DFT results

crystal	symmetry	functional	remark	result
Hg2Cd4SeSTe4	C222	PET-OMat-S (machine-learned potential)	-	shear modulus (Hill average) 13.90 GPa; Young's modulus (Hill average) 37.11 GPa; highest zone-centre vibration of the computed cell 220.4 cm⁻¹; energy of mixing from Cd2HgSTe2 and Cd2HgSeTe2 in the I-4m2 structure -0.226 meV/atom; Poisson's ratio (Hill average) 0.335; longitudinal speed of sound in a polycrystal 3.040 km/s
In2GeSTe2	P3m1	PET-OMAD-S (machine-learned potential)	-	shear modulus (Hill average) 18.50 GPa; Young's modulus (Hill average) 49.61 GPa; elastic constant C11 79.66 GPa; elastic constant C12 39.77 GPa; elastic constant C13 43.19 GPa; elastic constant C33 60.13 GPa
SnAu2BaS4	I222	SevenNet-l3i5 (machine-learned potential)	-	shear modulus (Hill average) 6.96 GPa; Young's modulus (Hill average) 19.01 GPa; Poisson's ratio (Hill average) 0.365; longitudinal speed of sound in a polycrystal 2.383 km/s; transverse speed of sound in a polycrystal 1.099 km/s; elastic Debye temperature 121.4 K
LN-type TiZnO3	-	optPBE-vdW	-	shear modulus (Hill average) 67.71 GPa; Young's modulus (Hill average) 179.0 GPa; elastic constant C11 296.5 GPa; elastic constant C12 149.0 GPa; elastic constant C13 101.9 GPa; elastic constant C33 232.9 GPa
InBiS2	P21/m	PET-OMAD-S (machine-learned potential)	-	shear modulus (Hill average) 15.48 GPa; Young's modulus (Hill average) 41.44 GPa; Poisson's ratio (Hill average) 0.339; longitudinal speed of sound in a polycrystal 3.211 km/s; transverse speed of sound in a polycrystal 1.586 km/s; elastic Debye temperature 178.6 K
CsRb2Au3SbAs	R3m	PET-OMat-S (machine-learned potential)	-	shear modulus (Hill average) 4.96 GPa; Young's modulus (Hill average) 13.52 GPa; highest zone-centre vibration of the computed cell 208.4 cm⁻¹; energy of mixing from CsRb2Au3As2 and CsRb2Au3Sb2 in the R-3m structure 0.156 meV/atom; Poisson's ratio (Hill average) 0.362; longitudinal speed of sound in a polycrystal 1.880 km/s
CdRb2FCl3	Immm	PET-MAD-S 1.6 (machine-learned potential)	-	shear modulus (Hill average) 10.99 GPa; Young's modulus (Hill average) 29.07 GPa; Poisson's ratio (Hill average) 0.323; longitudinal speed of sound in a polycrystal 3.453 km/s; transverse speed of sound in a polycrystal 1.767 km/s; elastic Debye temperature 195.1 K
ordered ZrRhSb0.75As0.25	P-43m	PET-MAD-S 1.6 (machine-learned potential)	-	shear modulus (Hill average) 60.89 GPa; Young's modulus (Hill average) 159.0 GPa; highest zone-centre vibration of the computed cell 228.4 cm⁻¹; energy of mixing from ZrRhSb and ZrRhAs in the F-43m structure 9.707 meV/atom; Poisson's ratio (Hill average) 0.306; longitudinal speed of sound in a polycrystal 5.123 km/s
MnP-type PtSi	-	MACE-MPA-0 (machine-learned potential)	-	shear modulus (Hill average) 66.10 GPa; Young's modulus (Hill average) 178.0 GPa; Poisson's ratio (Hill average) 0.346; longitudinal speed of sound in a polycrystal 4.799 km/s; transverse speed of sound in a polycrystal 2.327 km/s; elastic Debye temperature 314.4 K
Pt5Fe4	I4/mmm	EAM (force field)	-	shear modulus (Hill average) 61.60 GPa; Young's modulus (Hill average) 169.0 GPa; elastic constant C11 317.2 GPa; elastic constant C12 129.2 GPa; elastic constant C13 198.2 GPa; elastic constant C33 304.6 GPa
BaCu2P2	I4/mmm	MACE-MPA-0 (machine-learned potential)	-	shear modulus (Hill average) 27.81 GPa; Young's modulus (Hill average) 71.85 GPa; elastic constant C11 134.5 GPa; elastic constant C12 8.21 GPa; elastic constant C13 44.94 GPa; elastic constant C33 64.76 GPa
SnZnSb2	I-42d	GAM	-	shear modulus (Hill average) 21.47 GPa; Young's modulus (Hill average) 52.89 GPa; elastic constant C11 52.76 GPa; elastic constant C12 22.68 GPa; elastic constant C13 22.59 GPa; elastic constant C33 54.13 GPa
ordered Sr0.5Ca2.5Ga2P4	C2	MACE-MPA-0+D3(BJ) (machine-learned potential)	-	shear modulus (Hill average) 32.47 GPa; Young's modulus (Hill average) 82.63 GPa; highest zone-centre vibration of the computed cell 364.4 cm⁻¹; energy of mixing from Sr3Ga2P4 and Ca3Ga2P4 in the C2/c structure 16.22 meV/atom; Poisson's ratio (Hill average) 0.272; longitudinal speed of sound in a polycrystal 5.524 km/s
Al8Pd6PtAgSr4	I-42m	PET-OMat-S (machine-learned potential)	-	shear modulus (Hill average) 18.95 GPa; Young's modulus (Hill average) 52.38 GPa; highest zone-centre vibration of the computed cell 300.8 cm⁻¹; energy of mixing from Sr2PtPd3Al4 and Sr2AgPd3Al4 in the P-4m2 structure -2.129 meV/atom; Poisson's ratio (Hill average) 0.382; longitudinal speed of sound in a polycrystal 4.052 km/s
Fe5Co3B8	Pmm2	SevenNet-l3i5 (machine-learned potential)	-	shear modulus (Hill average) 99.22 GPa; Young's modulus (Hill average) 265.4 GPa; Poisson's ratio (Hill average) 0.337
Sc5SeS5	C2/m	PET-OMAD-S (machine-learned potential)	-	shear modulus (Hill average) 52.18 GPa; Young's modulus (Hill average) 129.0 GPa; Poisson's ratio (Hill average) 0.236; longitudinal speed of sound in a polycrystal 6.378 km/s; transverse speed of sound in a polycrystal 3.751 km/s; elastic Debye temperature 464.8 K
Pt7CuAg6	Amm2	MACE-MPA-0 (machine-learned potential)	-	shear modulus (Hill average) 47.64 GPa; Young's modulus (Hill average) 128.4 GPa; highest zone-centre vibration of the computed cell 174.9 cm⁻¹; energy of mixing from Ag3Cu4 and Ag3Pt4 in the I4/mmm structure -31.00 meV/atom; Poisson's ratio (Hill average) 0.348; longitudinal speed of sound in a polycrystal 3.668 km/s
Cu3NiCo3	I4mm	PET-OMat-S (machine-learned potential)	-	shear modulus (Hill average) 71.30 GPa; Young's modulus (Hill average) 187.3 GPa; elastic constant C11 288.2 GPa; elastic constant C12 76.01 GPa; elastic constant C13 141.7 GPa; elastic constant C33 213.1 GPa
As5P	Aem2	PET-MAD-S 1.6+D3(BJ) (machine-learned potential)	doubtful: it relaxed to a cell whose proportions differ from the given one's by over 8%	shear modulus (Hill average) 13.02 GPa; Young's modulus (Hill average) 33.49 GPa; Poisson's ratio (Hill average) 0.286
Pd3PtLa4	Pmm2	PET-MAD-S 1.6 (machine-learned potential)	-	shear modulus (Hill average) 14.39 GPa; Young's modulus (Hill average) 39.91 GPa; Poisson's ratio (Hill average) 0.387
Ba3In2P4	C2/m	SevenNet-0 (machine-learned potential)	-	shear modulus (Hill average) 13.56 GPa; Young's modulus (Hill average) 35.74 GPa; highest zone-centre vibration of the computed cell 283.7 cm⁻¹; Poisson's ratio (Hill average) 0.317; longitudinal speed of sound in a polycrystal 3.312 km/s; transverse speed of sound in a polycrystal 1.713 km/s
Ba2SH2	P-3m1	r2SCAN	-	shear modulus (Hill average) 20.64 GPa; Young's modulus (Hill average) 51.92 GPa; elastic constant C11 61.46 GPa; elastic constant C12 20.46 GPa; elastic constant C13 24.03 GPa; elastic constant C33 61.87 GPa
Ba2Au3Ge	Pmm2	PET-OMAD-S (machine-learned potential)	-	shear modulus (Hill average) 18.02 GPa; Young's modulus (Hill average) 48.22 GPa; Poisson's ratio (Hill average) 0.338
Po6Bi2As4Se3	C2/m	PET-MAD-S 1.6+D3(BJ) (machine-learned potential)	-	shear modulus (Hill average) 12.50 GPa; Young's modulus (Hill average) 31.93 GPa; highest zone-centre vibration of the computed cell 177.1 cm⁻¹; energy of mixing from Po2As2Se and Po2Bi2Se in the R-3m structure 13.90 meV/atom; Poisson's ratio (Hill average) 0.278
La3PSe2	C2/m	PET-OMat-S (machine-learned potential)	-	shear modulus (Hill average) 34.18 GPa; Young's modulus (Hill average) 87.43 GPa; Poisson's ratio (Hill average) 0.279; longitudinal speed of sound in a polycrystal 4.331 km/s; transverse speed of sound in a polycrystal 2.397 km/s; elastic Debye temperature 261.3 K
AuCdZr2	P21/m	PET-OMat-S (machine-learned potential)	-	shear modulus (Hill average) 38.06 GPa; Young's modulus (Hill average) 100.9 GPa; highest zone-centre vibration of the computed cell 204.6 cm⁻¹; Poisson's ratio (Hill average) 0.326; longitudinal speed of sound in a polycrystal 3.915 km/s; transverse speed of sound in a polycrystal 1.989 km/s
AlRbF2Cl2	P4/mmm	PBEsol	-	shear modulus (Hill average) 35.22 GPa; Young's modulus (Hill average) 87.19 GPa; elastic constant C11 129.5 GPa; elastic constant C12 21.03 GPa; elastic constant C13 30.52 GPa; elastic constant C33 82.67 GPa
ZnRu2Cr	P4/mmm	MACE-MPA-0 (machine-learned potential)	-	shear modulus (Hill average) 91.67 GPa; Young's modulus (Hill average) 240.1 GPa; elastic constant C11 300.9 GPa; elastic constant C12 166.2 GPa; elastic constant C13 176.2 GPa; elastic constant C33 256.5 GPa
Ga3Co4Ge	P4/mmm	PET-OMat-S (machine-learned potential)	-	shear modulus (Hill average) 46.01 GPa; Young's modulus (Hill average) 126.0 GPa; elastic constant C11 196.5 GPa; elastic constant C12 142.4 GPa; elastic constant C13 147.3 GPa; elastic constant C33 186.9 GPa
Ca6SbP5	P31m	PET-OMat-S (machine-learned potential)	-	shear modulus (Hill average) 25.75 GPa; Young's modulus (Hill average) 65.63 GPa; highest zone-centre vibration of the computed cell 360.2 cm⁻¹; energy of mixing from CaP and CaSb in the P-62m structure 36.91 meV/atom; Poisson's ratio (Hill average) 0.275; longitudinal speed of sound in a polycrystal 5.460 km/s
ordered EuSe1.5S0.5	Imm2	PET-OMat-S (machine-learned potential)	-	shear modulus (Hill average) 15.42 GPa; Young's modulus (Hill average) 39.83 GPa; highest zone-centre vibration of the computed cell 379.7 cm⁻¹; energy of mixing from EuSe2 and EuS2 in the Immm structure 21.05 meV/atom; Poisson's ratio (Hill average) 0.292; longitudinal speed of sound in a polycrystal 3.014 km/s
ordered Zr1.5Ti1.5TaN	Fmmm	SevenNet-l3i5 (machine-learned potential)	-	shear modulus (Hill average) 37.69 GPa; Young's modulus (Hill average) 103.4 GPa; highest zone-centre vibration of the computed cell 611.9 cm⁻¹; Poisson's ratio (Hill average) 0.371; longitudinal speed of sound in a polycrystal 4.790 km/s; transverse speed of sound in a polycrystal 2.167 km/s